- the gas-phase reaction Si(nPr)Cl3 → SiHCl3 + propene: CCSD(T)//PBE0-D3(BJ) (remark: not checked against measurements) enthalpy change of the reaction at 298 K 133.4 kJ/mol
- OH-terminated amorphous HfO2 (6.7 OH nm⁻²), HfCl4 adsorbed on a full inhibitor layer of bis(dimethylamino)dimethylsilane (bound by SiMe2(NMe2)2 + H* → SiC4H12N* + C2H7N; 1.7 per nm²), less one molecule per cell,, 1.19 nm² cell, gas at 10 Pa: transition-state theory on rev-vdW-DF2//r2SCAN+rVV10 (remark: not checked against measurements; one patch of a glass that a learned potential made; with estimated vibrations) common logarithm of the fraction of sites occupied by the intact molecule at equilibrium at 250 °C, disregarding reactions 0.0
- Al8Mo3 (C2/m), stoichiometric crystal, cell with β = 101°: RPBE + transition-state theory with r2SCAN vibrations (remark: the same calculation in r2SCAN missed its lab check on diffusion in compounds; a lower path may exist) activation energy for net-transport (non-tracer) diffusion of whole formula units along the a axis at 300 °C 4.66 eV, log10 of the mass-transport (not tracer) diffusion coefficient of whole formula units in cm²/s at 100 °C along the a axis -61.4, log10 of the mass-transport (not tracer) diffusion coefficient of whole formula units in cm²/s at 300 °C along the a axis -39.5, log10 of the mass-transport (not tracer) diffusion coefficient of whole formula units in cm²/s at 400 °C along the a axis -33.4
- non-crystalline Ga-Zn oxide of metal composition Ga:Zn = 1:2, O atom (bonded to 2 Ga and 1 Zn at 1.83 to 1.97 Å), defect-free, quenched sample 2: r2SCAN with semicore states (remark: such values missed their lab check; a learned potential made the glass) ¹⁷O quadrupole coupling constant (C_Q) 3.96 MHz
- bare W(110), bis(ethylbenzene)molybdenum adsorbed on a full inhibitor layer of acetylacetone (enol) (bound by Hacac → C5H7O2* + ½ H2; 2.7 per nm²), 1.48 nm² cell: transition-state theory on optB88-vdW//r2SCAN+rVV10 (remark: not checked against measurements; with estimated vibrations) Arrhenius activation energy of molecular desorption at 250 °C 0.83 eV, log10 of the rate coefficient for molecular desorption in s⁻¹ at 150 °C 8.6, log10 of the rate coefficient for molecular desorption in s⁻¹ at 250 °C 10.5, log10 of the rate coefficient for molecular desorption in s⁻¹ at 350 °C 11.7
- amorphous oxide with a metal composition of In:Ga:Zn = 4:1:1, O atom (bonded to 2 In and 2 Zn; 2.89 Å from the defect) at interstitial H (charge +1; as a hydroxyl; nearest metals Zn at 2.2 Å, Zn at 2.3 Å, In at 2.7 Å, In at 2.7 Å and In at 2.8 Å): HSE06 on r2SCAN geometries (remark: such values missed their lab check; a learned potential made the glass; includes a lasting rearrangement of the glass) ¹⁷O quadrupole coupling constant (C_Q) -2.91 MHz
- gaseous styrene⁺, doublet, cation of: styrene: ωB97X-D3(BJ) net Hirshfeld charge on the CH2 fragment 0.26 e, minimum Hirshfeld charge on a single CH group 0.09 e, highest Hirshfeld charge on any CH group 0.17 e, partial charge (Hirshfeld) of the C not bound to any H 0.06 e, Hirshfeld spin population on the CH2 group 0.41, min. Hirshfeld spin on one CH group -0.01
- bare Mo(110), C atom (bonded to 3 H and C; one of 4 alike) of intact adsorbed Si(OEt)4, coverage 0.89 per nm²: r2SCAN+rVV10 (remark: partly dissociated, with a bond stretched by over 18%) length of the C–H bond 1.09 Å, d_C-C 1.51 Å, vertical offset Δz from the highest non-H atom of the pre-adsorption surface 4.5 Å
- dried amorphous SiO2, with strained, exposed Si and 1.4 free OH per nm², (tert-butyl)phosphine adsorbed, 1.45 nm² cell: transition-state theory on optB88-vdW//r2SCAN+rVV10 (remark: not checked against measurements; one patch of a glass that a learned potential made; the slab has a lower form) Arrhenius activation energy of molecular desorption at 250 °C 1.22 eV, log10 of the rate coefficient for molecular desorption in s⁻¹ at 150 °C 2.9, log10 of the rate coefficient for molecular desorption in s⁻¹ at 250 °C 5.7, log10 of the rate coefficient for molecular desorption in s⁻¹ at 350 °C 7.5, log10 of the rate coefficient for molecular desorption in s⁻¹ at 450 °C 8.9
- hydrogen-terminated germanium (110) with one Ge-H bond per top-layer atom, etch step (*Ge)(*GeH)2GeH + H2O(g) → (*GeH)2GeH(OH) + *GeH (H2O breaking the Ge-Ge back bond), 1.36 nm² cell: r2SCAN+rVV10 change in outward dipole moment per cell from the initial surface to the adsorbed products -0.06 e Å
- gas-phase EI fragmentation pathway As(OH)2 + e⁻ → [As(OH)]⁺ + OH + 2e⁻: r2SCAN-D4//ωB97X-D3(BJ) (remark: not checked against measurements) thermodynamic energy threshold E_thr at 0 K 12.01 eV
- crystalline TiO2 (P42/mnm), etch reaction TiO2(s) + 4 HCOOH(g) → Ti(HCOO)4(g) + 2 H2O(g): rev-vdW-DF2//r2SCAN+rVV10 (remark: only r2SCAN+rVV10 has a lab check's verdict) total reaction energy per atom removed 0.80 eV